DFT results

Within r2SCAN+rVV10, an α-Al(111)/monoclinic boron carbide (010) stack (remark: this method failed a lab check: work of separation) is found to have a work of separation of 3.25 J/m².
a trigonal Co$_{2}$AlSi$_{2}$(01$\bar{1}$1)/fcc copper(100) stack, coincidence cell 3 was studied in r2SCAN+rVV10, where its work of separation equals 2.87 J/m², its shortest distance across equals 2.21 Å and its contact potential equals 0.0320 eV.
Pb$_{2}$As$_{2}$Te$_{5}$ (2L) was studied in r2SCAN+rVV10 (remark: this method failed a lab check: work of separation), where its work of separation equals 0.355 J/m².
a cubic hafnium oxide (110)/rhombohedral aluminum fluoride (11$\bar{2}$0) stack was studied in r2SCAN+rVV10, where its work of separation equals 1.89 J/m², its shortest distance across equals 1.88 Å and its interface dipole equals -4.36 eV.